Relaxed structures from a DFT study of an extra F atom in amorphous Ta75Si25

They can include metastable forms, forms that only their symmetry keeps from distorting, and reference structures, such as a clean host or a free molecule. Many lattices were held, and may come from another functional. Learned potentials proposed many of the starting structures, and made any amorphous part.

A cell of the glass with one added F atom (1 F, 25 Si and 75 Ta atoms), relaxed in r2SCAN:
101
Lattice="11.7018 0.0509 0.033 0.0524 11.8795 -0.1549 0.0321 -0.152 12.2446" pbc="T T T"
Ta 2.365 4.576 0.022
Si 0.182 2.776 0.217
F 4.1 8.57 0.157
Ta 8.605 0.121 0.269
Ta 3.966 10.777 0.363
Ta 5.333 4.537 0.528
Ta 6.033 8.027 0.748
Si 6.567 10.663 0.739
Ta 1.755 0.849 1.103
Ta 11.64 8.152 1.09
Ta 5.517 1.19 1.259
Ta 2.898 7.191 1.405
Ta 10.083 4.577 1.517
Ta 8.69 9.16 1.542
Si 3.539 2.941 1.604
Ta 7.667 6.035 1.644
Ta 11.139 10.889 1.645
Ta 7.779 2.787 1.912
Si 0.728 5.637 1.918
Ta 10.354 1.538 2.073
Si 5.222 6.29 2.64
Ta 2.297 10.096 2.574
Ta 0.927 2.971 2.729
Ta 5.215 10.553 2.892
Ta 8.011 11.494 2.872
Ta 10 7.064 3.097
Ta 3.438 1.005 3.275
Ta 3.011 5.104 3.358
Ta 5.421 3.595 3.529
Ta 6.925 8.22 3.544
Ta 1.423 7.403 3.648
Si 6.081 1.119 3.727
Si 9.905 3.479 3.798
Si 11.611 9.54 3.863
Ta 0.927 0.134 4.135
Ta 7.759 4.921 4.114
Ta 4.075 8.296 4.183
Si 10.036 0.042 4.356
Ta 0.217 4.919 4.493
Ta 8.113 2.065 4.944
Ta 9.026 9.568 4.906
Si 3.512 11.005 4.946
Ta 2.173 2.887 5.17
Ta 5.564 6.252 5.282
Si 8.476 7.05 5.33
Ta 6.365 11.018 5.401
Ta 11.043 2.034 5.609
Ta 11.286 7.639 5.572
Si 4.174 4.247 5.784
Ta 4.661 1.506 5.865
Ta 1.893 9.326 5.894
Ta 9.731 4.918 6.233
Ta 2.308 6.027 6.279
Ta 11.257 10.778 6.343
Ta 6.581 8.437 6.489
Ta 6.496 3.635 6.657
Ta 8.854 0.222 6.835
Si 4.037 7.931 6.844
Ta 1.849 0.806 6.89
Ta 0.659 3.601 7.265
Ta 4.398 10.446 7.437
Ta 9.58 7.96 7.454
Ta 7.442 5.907 7.599
Si 11.617 6.215 7.766
Si 0.241 8.741 7.828
Ta 8.988 2.854 7.927
Ta 6.249 1.091 7.957
Ta 3.519 3.147 8.015
Ta 7.514 10.23 8.133
Ta 4.682 5.756 8.186
Ta 11.101 1.092 8.52
Ta 1.405 10.866 8.725
Si 3.634 0.687 8.901
Ta 2.404 7.93 8.886
Ta 5.586 8.371 9.179
Ta 10.3 10.342 9.242
Si 11.114 3.543 9.422
Ta 1.819 5.206 9.362
Si 8.189 7.662 9.415
Ta 9.419 5.404 9.453
Ta 6.667 3.475 9.562
Ta 8.394 0.56 9.702
Si 3.608 9.895 10.008
Ta 1.548 2.235 10.059
Ta 11.142 7.692 10.12
Si 4.257 4.365 10.308
Ta 5.788 11.481 10.497
Ta 6.622 6.12 10.696
Si 2.42 0.022 11.008
Ta 4.001 6.81 10.957
Ta 7.702 9.437 11.002
Ta 4.239 1.956 11.215
Ta 9.661 2.522 11.249
Ta 11.342 0.252 11.406
Si 1.537 6.951 11.356
Ta 11.511 5.049 11.466
Si 6.998 1.966 11.643
Ta 1.277 9.693 11.559
Si 10.274 9.63 11.755
Si 8.087 4.38 11.874
Ta 9.178 6.982 11.988

A cell of the glass with one added F atom (1 F, 25 Si and 75 Ta atoms), relaxed in r2SCAN:
101
Lattice="11.7018 0.0509 0.033 0.0524 11.8795 -0.1549 0.0321 -0.152 12.2446" pbc="T T T"
Ta 2.384 4.534 0.01
Si 0.178 2.726 0.226
Ta 4.192 10.327 0.225
Ta 8.611 0.12 0.258
Ta 5.33 4.554 0.564
Ta 5.857 8.074 0.78
F 2.42 9.322 0.829
Si 6.616 10.695 0.761
Ta 11.504 8.008 0.979
Ta 1.773 0.86 1.139
Ta 5.477 1.153 1.245
Ta 2.997 7.191 1.363
Ta 10.053 4.59 1.524
Ta 8.647 9.161 1.52
Si 3.55 2.915 1.612
Ta 7.638 6.093 1.607
Ta 11.133 10.822 1.639
Ta 7.768 2.773 1.931
Si 0.745 5.61 1.886
Ta 10.35 1.499 2.087
Ta 0.936 2.968 2.712
Si 5.255 6.255 2.68
Ta 2.405 10.095 2.821
Ta 5.204 10.528 2.849
Ta 8.011 11.495 2.87
Ta 9.966 7.078 3.089
Ta 3.016 5.112 3.337
Ta 3.45 1.031 3.354
Ta 5.398 3.574 3.558
Ta 1.383 7.416 3.605
Ta 6.933 8.214 3.555
Si 6.071 1.108 3.723
Si 9.891 3.464 3.79
Si 11.639 9.61 3.927
Ta 7.754 4.943 4.043
Ta 0.938 0.161 4.166
Ta 4.056 8.234 4.151
Si 10.044 0.036 4.36
Ta 0.203 4.92 4.474
Ta 9.025 9.572 4.904
Ta 8.091 2.073 4.957
Si 3.588 11.025 5.02
Ta 2.162 2.926 5.185
Ta 5.575 6.267 5.299
Si 8.467 7.039 5.327
Ta 6.364 11.042 5.399
Ta 11.289 7.656 5.549
Ta 11.032 2.047 5.612
Si 4.169 4.27 5.803
Ta 4.659 1.543 5.908
Ta 1.907 9.347 5.885
Ta 9.724 4.906 6.21
Ta 2.311 6.074 6.215
Ta 11.277 10.815 6.354
Ta 6.593 8.461 6.481
Ta 6.487 3.672 6.673
Ta 8.847 0.217 6.839
Si 4.049 7.966 6.815
Ta 1.838 0.846 6.933
Ta 0.615 3.609 7.284
Ta 9.579 7.985 7.426
Ta 4.412 10.485 7.472
Ta 7.46 5.933 7.62
Si 11.647 6.237 7.744
Si 0.233 8.771 7.806
Ta 8.979 2.873 7.929
Ta 6.266 1.119 7.973
Ta 3.503 3.196 8.059
Ta 4.693 5.783 8.161
Ta 7.506 10.244 8.167
Ta 11.076 1.076 8.519
Ta 2.364 7.869 8.801
Ta 1.429 10.876 8.761
Si 3.637 0.726 8.912
Ta 5.592 8.367 9.167
Ta 10.273 10.32 9.225
Ta 1.803 5.179 9.368
Ta 9.473 5.413 9.412
Si 8.236 7.691 9.437
Si 11.116 3.498 9.462
Ta 6.641 3.502 9.585
Ta 8.39 0.566 9.706
Si 3.604 9.781 9.984
Ta 1.525 2.106 10.057
Ta 11.167 7.654 10.09
Si 4.306 4.542 10.356
Ta 5.762 11.566 10.46
Ta 6.623 6.135 10.677
Ta 4.033 7.109 11.006
Ta 7.605 9.468 10.989
Si 2.575 -0.062 11.097
Ta 4.233 2.054 11.189
Ta 9.646 2.512 11.278
Ta 1.196 9.6 11.343
Ta 11.35 0.203 11.407
Si 1.552 6.863 11.353
Ta 11.504 5.018 11.5
Si 6.975 1.987 11.672
Si 10.223 9.606 11.727
Si 8.079 4.391 11.881
Ta 9.162 6.984 11.951

A cell of the glass with one added F atom (1 F, 25 Si and 75 Ta atoms), relaxed in r2SCAN:
101
Lattice="12.0895 0.1548 -0.0631 0.1546 11.7384 -0.2216 -0.0629 -0.2178 12.0149" pbc="T T T"
Ta 10.846 3.895 -0.124
Ta 8.132 11.488 0.071
Si 10.275 9.911 0.291
Ta 2.662 8.476 0.436
Si 4.946 7.426 0.527
Ta 10.559 0.994 0.602
Ta 0.896 2.115 0.61
Ta 0.738 10.514 0.708
Ta 10.714 7.333 0.762
Ta 5.244 0.816 1.043
Ta 0.968 5.323 1.046
Ta 8.243 2.665 1.33
Ta 7.95 8.127 1.255
Ta 3.45 3.62 1.406
Si 4.075 10.376 1.354
Ta 6.32 5.516 1.647
Si 6.617 10.421 1.864
Ta 2.678 0.875 2.152
Si 5.848 3.046 2.204
Si 0.867 8.018 2.169
Ta 9.3 5.223 2.344
Si 11.534 3.622 2.387
Ta 3.04 6.51 2.591
Si 9.375 0.127 2.759
Ta 5.241 8.42 2.756
Ta 11.05 9.778 2.911
Ta 11.957 1.007 3.192
Ta 2.036 10.223 3.166
Ta 7.082 0.932 3.331
Si 9.602 7.64 3.27
Ta 1.851 3.564 3.407
Ta 11.905 6.301 3.459
Ta 4.784 11.009 3.744
Ta 9.63 2.574 3.908
Ta 7.265 6.836 3.948
Ta 7.939 9.737 3.997
Ta 4.563 4.514 4.127
Ta 4.501 1.941 4.171
Ta 7.316 3.936 4.166
Si 3.54 8.736 4.637
Si 4.754 6.817 4.869
Ta 1.077 8.31 4.94
Ta 2.043 0.909 4.956
Si 0.21 10.801 5.048
Ta 11.824 3.966 5.076
Ta 9.734 11.741 5.189
Ta 9.407 5.643 5.375
Ta 2.052 5.786 5.468
Ta 10.514 8.88 5.465
Si 7.758 1.855 5.598
Ta 5.903 8.919 5.798
Ta 6.358 11.622 5.786
Si 11.693 6.615 6.018
Ta 2.619 3.195 6.177
Si 8.193 7.745 6.335
Ta 2.714 10.445 6.304
Ta 11.873 1.595 6.491
Ta 6.593 5.751 6.481
Ta 5.733 3.02 6.629
Si 4.154 5.09 6.73
Si 4.037 0.989 6.912
Ta 9.371 3.086 7.082
Ta 3.726 7.768 7.176
Ta 8.492 10.104 7.268
Ta 12.002 10.551 7.614
Ta 11.618 4.794 7.761
Ta 0.999 7.696 7.91
Si 9.909 0.609 7.979
Ta 7.319 0.893 8.081
Ta 10.284 7.94 8.066
Si 1.288 2.85 8.259
Ta 5.021 10.454 8.356
Ta 2.308 5.33 8.535
Ta 8.521 5.89 8.499
Ta 6.643 8.095 8.561
Si 2.389 9.725 8.766
Ta 3.933 3.012 8.937
Ta 2.331 0.639 8.964
Ta 5.199 5.497 8.957
Ta 7.098 3.594 9.134
Ta 11.493 1.944 9.544
Si 9.798 3.934 9.506
Si 7.465 10.514 9.645
Ta 10.19 10.826 9.902
Ta 3.842 7.891 9.97
Ta 11.147 6.096 10.165
Ta 5.537 0.736 10.345
Ta 8.787 1.584 10.288
Ta 0.151 8.78 10.401
Si 0.626 11.458 10.396
Ta 8.883 8.296 10.539
Ta 1.527 3.722 10.656
Si 1.491 6.583 10.701
Ta 6.609 6.61 10.879
Ta 3.117 10.811 11.034
F 7.594 3.189 11.3
Si 3.262 1.704 11.352
Ta 3.637 5.372 11.409
Ta 5.811 9.477 11.401
Ta 5.41 3.335 11.492
Ta 8.646 5.239 11.593

A cell of the glass with one added F atom (1 F, 25 Si and 75 Ta atoms), relaxed in r2SCAN:
101
Lattice="12.0895 0.1548 -0.0631 0.1546 11.7384 -0.2216 -0.0629 -0.2178 12.0149" pbc="T T T"
Ta 10.775 3.849 -0.122
Ta 8.009 11.628 0.05
Ta 2.701 8.456 0.425
Si 4.991 7.402 0.493
Si 10.039 10.06 0.535
Ta 10.504 1.091 0.601
Ta 0.918 2.119 0.565
Ta 0.599 10.538 0.67
Ta 10.541 7.244 0.937
Ta 0.951 5.306 1.041
Ta 5.224 0.829 1.065
Ta 8.164 2.785 1.222
Ta 7.888 8.058 1.329
Si 4.075 10.383 1.333
Ta 3.49 3.668 1.414
Ta 6.317 5.459 1.628
Si 6.624 10.414 1.865
Ta 2.681 0.873 2.135
Si 0.844 7.994 2.082
Si 5.842 3.025 2.248
Si 11.53 3.563 2.361
Ta 9.305 5.199 2.421
Si 9.535 11.689 2.515
Ta 3.014 6.511 2.577
Ta 5.208 8.423 2.737
Ta 11.069 9.666 2.978
Ta 2.022 10.199 3.117
Ta 11.942 0.956 3.158
Ta 7.121 0.913 3.296
Ta 1.852 3.544 3.38
Ta 11.872 6.306 3.447
Si 9.536 7.607 3.394
Ta 4.777 11.01 3.722
Ta 9.626 2.493 3.868
Ta 7.201 6.802 3.96
Ta 7.915 9.72 4.044
Ta 4.59 4.527 4.132
Ta 4.517 1.941 4.195
Ta 7.337 3.911 4.153
Si 3.53 8.764 4.615
Ta 2.022 0.912 4.919
Si 4.715 6.831 4.863
Ta 1.082 8.292 4.918
Ta 11.791 3.917 5.032
Si 0.219 10.784 5.056
Ta 9.725 11.722 5.216
Ta 9.395 5.634 5.427
Ta 2.064 5.77 5.428
Ta 10.537 8.85 5.536
Si 7.751 1.84 5.571
Ta 5.882 8.924 5.791
Ta 6.348 11.618 5.756
Si 11.711 6.573 6.024
Ta 2.612 3.197 6.152
Si 8.185 7.772 6.315
Ta 2.701 10.466 6.277
Ta 11.876 1.565 6.508
Ta 6.595 5.775 6.477
Ta 5.742 3.035 6.625
Si 4.158 5.088 6.718
Si 4.034 1.007 6.888
Ta 9.349 3.056 7.079
Ta 3.744 7.777 7.169
Ta 8.49 10.121 7.274
Ta 12.003 10.537 7.649
Ta 11.623 4.733 7.739
Ta 1.021 7.704 7.886
Si 9.903 0.592 8.041
Ta 7.299 0.929 8.023
Ta 10.289 7.939 8.038
Si 1.321 2.84 8.246
Ta 5.025 10.515 8.347
Ta 2.317 5.324 8.512
Ta 8.55 5.946 8.502
Ta 6.656 8.164 8.564
Si 2.459 9.753 8.708
Ta 3.976 3.02 8.926
Ta 5.207 5.534 8.931
Ta 2.37 0.672 9
Ta 7.116 3.655 9.17
Ta 11.496 2.015 9.544
Si 9.739 3.928 9.491
Si 7.456 10.605 9.636
Ta 3.857 7.912 9.958
Ta 10.215 10.829 10.036
Ta 11.307 5.886 10.181
Ta 5.611 0.858 10.338
Ta 8.669 1.65 10.31
Ta 0.548 8.862 10.307
Si 0.617 11.527 10.419
Ta 1.504 3.729 10.632
Ta 8.727 8.44 10.566
Si 1.634 6.505 10.745
Ta 6.668 6.614 10.838
Ta 3.107 10.838 11.027
F 11.019 7.801 11.065
Si 3.34 1.796 11.337
Ta 3.759 5.274 11.37
Ta 5.783 9.51 11.386
Ta 5.723 3.349 11.569
Ta 8.519 5.021 11.594

A cell of the glass with one added F atom (1 F, 25 Si and 75 Ta atoms), relaxed in r2SCAN:
101
Lattice="12.0895 0.1548 -0.0631 0.1546 11.7384 -0.2216 -0.0629 -0.2178 12.0149" pbc="T T T"
Ta 10.74 3.785 -0.093
Si 10.464 9.852 0.161
Ta 8.281 11.317 0.167
Si 5.128 7.44 0.407
Ta 10.657 0.849 0.503
Ta 2.777 8.324 0.531
Ta 0.921 2.082 0.58
Ta 10.627 7.253 0.729
Ta 0.941 10.512 0.722
Ta 5.372 0.814 0.925
Ta 0.917 5.304 1.055
Ta 7.872 8.078 1.215
Si 4.068 10.416 1.311
Ta 8.316 2.667 1.386
Ta 3.457 3.592 1.38
Ta 6.488 5.436 1.593
Si 6.571 10.399 1.841
Ta 2.758 0.889 2.142
Si 0.764 8.077 2.073
Si 5.897 2.976 2.212
F 4.356 5.465 2.244
Si 11.535 3.614 2.377
Ta 9.345 5.236 2.381
Si 9.417 0.27 2.729
Ta 5.155 8.439 2.706
Ta 11.021 9.858 2.812
Ta 2.705 6.683 2.985
Ta 11.993 1.023 3.154
Si 9.579 7.696 3.216
Ta 2.069 10.194 3.165
Ta 7.069 0.868 3.377
Ta 1.844 3.511 3.413
Ta 11.89 6.344 3.462
Ta 4.822 11.012 3.748
Ta 7.245 6.864 3.931
Ta 9.63 2.607 3.983
Ta 7.932 9.776 3.957
Ta 4.549 1.956 4.241
Ta 7.308 3.943 4.181
Ta 4.577 4.538 4.202
Si 3.549 8.778 4.668
Ta 2.082 0.909 4.925
Si 4.786 6.87 4.879
Ta 11.801 4.026 5.045
Ta 1.068 8.328 4.973
Si 0.223 10.813 5.001
Ta 9.751 11.748 5.118
Ta 9.387 5.671 5.371
Ta 10.496 8.908 5.421
Si 7.75 1.855 5.631
Ta 1.995 5.766 5.552
Ta 5.912 8.976 5.818
Ta 6.335 11.674 5.945
Si 11.658 6.646 6.03
Ta 2.598 3.164 6.205
Si 8.188 7.762 6.327
Ta 2.688 10.456 6.319
Ta 11.927 1.622 6.423
Ta 6.585 5.745 6.466
Ta 5.71 2.971 6.721
Si 4.138 5.063 6.758
Si 3.997 1 7.048
Ta 9.453 3.114 6.998
Ta 3.738 7.769 7.202
Ta 8.515 10.117 7.301
Ta 12.029 10.499 7.595
Si 10.07 0.579 7.834
Ta 11.568 4.812 7.767
Ta 1.002 7.7 7.928
Ta 10.285 7.939 8.057
Ta 7.651 0.967 8.195
Si 1.207 2.864 8.274
Ta 8.56 5.869 8.436
Ta 4.966 10.367 8.354
Ta 6.683 8.106 8.541
Ta 2.266 5.354 8.551
Si 2.365 9.733 8.775
Ta 5.187 5.536 8.943
Ta 2.256 0.688 9.031
Ta 3.833 3.136 8.953
Ta 7.066 3.579 9.085
Si 9.677 3.818 9.524
Ta 11.416 1.898 9.567
Si 7.422 10.631 9.672
Ta 10.086 10.885 9.808
Ta 5.402 0.95 9.927
Ta 3.808 7.878 9.967
Ta 11.113 6.039 10.178
Ta 0.165 8.738 10.413
Si 0.577 11.404 10.39
Ta 8.895 8.285 10.518
Ta 1.398 3.743 10.651
Ta 8.264 1.712 10.79
Si 1.484 6.531 10.776
Ta 6.702 6.551 10.757
Ta 3.122 10.823 11.005
Si 3.33 1.777 11.325
Ta 3.692 5.298 11.317
Ta 5.803 9.495 11.36
Ta 5.745 3.28 11.543
Ta 8.535 5.008 11.573

A cell of the glass with one added F atom (1 F, 25 Si and 75 Ta atoms), relaxed in r2SCAN:
101
Lattice="11.9654 -0.1192 0.183 -0.1213 11.8921 0.0737 0.1848 0.0746 11.9738" pbc="T T T"
Ta 10.119 4.495 0.278
Si 1.21 1.295 0.421
Ta 2.002 10.667 0.372
Ta 5.575 6.28 0.716
Si 9.147 9.634 0.68
Ta 4.998 11.235 0.684
Ta 6.652 9.146 0.764
Ta 6.396 1.791 0.899
Si 9.09 1.882 0.855
Ta 8.6 6.938 0.932
Ta 1.614 3.827 1.006
Ta 7.56 4.132 1.29
Ta 10.727 11.764 1.298
Ta 3.852 8.727 1.504
Ta 4.528 3.926 1.734
Ta 11.464 6.442 1.714
Ta 3.586 1.256 2.006
Ta 11.283 2.566 2.224
Ta 2.736 6.149 2.252
Ta 7.99 11.202 2.448
Ta 1.163 8.599 2.497
Ta 0.975 0.4 2.909
Ta 10.585 9.372 2.87
Si 2.918 10.638 2.917
Si 5.979 0.617 3.049
Si 7.212 8.016 3.06
Si 4.911 7.175 3.192
Ta 8.448 1.997 3.419
Si 9.34 7.154 3.422
Ta 5.656 9.955 3.498
Ta 9.715 4.654 3.619
Ta 6.796 5.429 3.584
Ta 0.481 5.031 3.696
Ta 2.389 2.983 3.757
Ta 5.511 2.916 4.131
Ta 10.304 11.734 4.393
Ta 3.934 0.374 4.7
Ta 3.782 5.257 4.703
Si 1.706 7.009 4.776
Ta 3.366 8.844 4.804
Ta 0.782 10.15 4.837
Ta 8.661 9.382 4.881
Ta 11.656 2.491 4.997
Ta 11.166 7.164 5.202
Ta 7.151 0.102 5.285
Si 7.897 3.901 5.385
Si 1.506 0.884 5.452
Ta 5.827 7.625 5.551
Ta 8.328 6.487 5.865
Si 5.011 10.315 6.002
Ta 9.385 1.86 6.179
Ta 3.367 2.616 6.477
Ta 10.436 4.532 6.467
Ta 1.338 4.93 6.52
Si 6.226 2.328 6.581
Ta 5.747 4.899 6.558
Si 9.138 11.227 6.672
Si 3.465 6.868 6.786
Ta 1.2 8.528 7.025
Ta 7.195 9.762 7.23
Ta 11.645 11.216 7.217
Ta 10.047 8.745 7.313
Ta 2.552 11.152 7.255
Ta 5.176 0.18 7.72
Ta 0.464 2.039 7.665
Si 11.665 6.49 7.798
Ta 7.979 4.157 8.035
Si 3.526 4.702 8
Ta 4.298 8.952 8.096
Ta 7.65 0.957 8.294
Ta 7.02 7.408 8.281
Si 9.351 6.409 8.403
Si 9.925 2.35 8.638
Si 2.974 1.371 8.724
Ta 5.2 2.945 8.978
Ta 2.028 6.541 9.084
Ta 9.762 11.596 9.154
Si 11.365 9.61 9.345
Ta 10.979 4.534 9.355
Ta 1.831 3.473 9.508
Ta 5.291 5.919 9.469
Ta 1.818 9.351 9.693
Ta 6.46 10.223 9.877
Ta 1.034 0.135 9.961
Ta 3.787 11.222 10.094
Ta 8.938 8.848 10.18
Si 6.113 0.888 10.417
Ta 11.171 7.098 10.454
Ta 8.301 2.767 10.613
Ta 8.24 5.595 10.602
Si 6.768 7.682 10.776
Ta 4.281 8.469 10.788
F 10.912 0.201 10.941
Ta 11.454 2.339 11.048
Si 0.703 5.249 11.079
Ta 3.487 5.016 11.166
Ta 3.802 1.993 11.303
Si 5.994 4.069 11.317
Ta 8.166 11.765 11.519
Ta 1.892 7.492 11.912
Ta 11.761 9.226 12.015

A cell of the glass with one added F atom (1 F, 25 Si and 75 Ta atoms), relaxed in r2SCAN:
101
Lattice="11.9654 -0.1192 0.183 -0.1213 11.8921 0.0737 0.1848 0.0746 11.9738" pbc="T T T"
Si 1.189 1.331 0.222
Ta 2.069 10.673 0.219
Ta 10.13 4.43 0.288
Ta 5.047 11.169 0.615
Ta 5.569 6.283 0.694
Si 9.131 9.575 0.705
Ta 6.629 9.044 0.808
Ta 6.388 1.767 0.907
Si 9.057 1.787 0.937
Ta 8.658 6.859 0.883
Ta 1.602 3.784 1.033
Ta 10.826 11.694 1.065
Ta 7.529 4.132 1.32
Ta 3.845 8.734 1.478
Ta 4.512 3.962 1.709
Ta 11.48 6.494 1.721
Ta 3.628 1.315 1.959
Ta 11.28 2.508 2.172
Ta 2.681 6.201 2.252
Ta 1.155 8.859 2.251
Ta 8.012 11.292 2.375
Ta 1.024 0.546 2.807
Si 2.979 10.733 2.781
F 7.316 9.212 2.87
Ta 10.554 9.309 2.892
Si 5.961 0.615 3.069
Si 4.979 7.233 3.131
Si 9.106 7.132 3.398
Ta 8.287 2.06 3.491
Ta 5.52 9.965 3.546
Ta 9.669 4.684 3.578
Ta 0.44 4.879 3.644
Ta 6.802 5.51 3.585
Ta 2.389 3.026 3.757
Ta 5.485 2.935 4.118
Ta 10.195 11.794 4.24
Ta 3.772 5.312 4.634
Ta 1.071 10.408 4.639
Ta 3.881 0.392 4.667
Si 1.588 6.921 4.663
Ta 3.276 8.766 4.655
Ta 8.392 9.256 4.796
Ta 11.579 2.433 4.98
Ta 11.033 7.03 5.134
Ta 7.122 0.043 5.292
Si 1.51 0.989 5.446
Si 7.847 3.895 5.39
Si 10.811 9.558 5.468
Ta 5.648 7.535 5.626
Ta 8.256 6.459 5.887
Si 4.844 10.281 5.989
Ta 9.307 1.789 6.183
Ta 3.362 2.642 6.485
Ta 10.391 4.438 6.493
Ta 1.307 4.866 6.543
Si 6.231 2.302 6.581
Ta 5.654 4.843 6.565
Si 3.241 6.838 6.717
Si 9.132 11.098 6.673
Ta 0.993 8.582 6.823
Ta 7.074 9.678 7.121
Ta 2.502 11.179 7.208
Ta 11.647 11.249 7.209
Ta 9.78 8.612 7.518
Ta 5.15 0.157 7.684
Ta 0.426 2.069 7.678
Si 11.609 6.459 7.79
Ta 4.175 8.878 8.038
Ta 7.891 4.084 8.054
Si 3.448 4.656 8.127
Ta 7.632 0.885 8.297
Ta 6.996 7.352 8.291
Si 9.311 6.246 8.407
Si 9.873 2.367 8.607
Si 2.929 1.367 8.722
Ta 5.178 2.882 8.976
Ta 1.948 6.528 9.075
Si 11.332 9.587 9.274
Ta 9.884 11.701 9.27
Ta 10.992 4.478 9.405
Ta 5.275 5.9 9.473
Ta 1.813 9.325 9.544
Ta 1.751 3.394 9.659
Ta 6.466 10.184 9.847
Ta 0.904 0.067 9.902
Ta 3.789 11.223 10.019
Ta 8.934 8.82 10.218
Si 6.148 0.841 10.413
Ta 11.135 7.071 10.454
Ta 8.295 2.718 10.634
Ta 8.222 5.549 10.633
Ta 4.279 8.48 10.736
Si 6.761 7.665 10.761
Ta 11.166 2.059 11.026
Si 0.709 5.31 11.137
Ta 3.469 5.009 11.17
Ta 3.872 1.994 11.294
Si 5.989 4.041 11.308
Ta 8.275 11.766 11.488
Ta 1.903 7.553 11.859
Ta 11.685 9.349 11.866
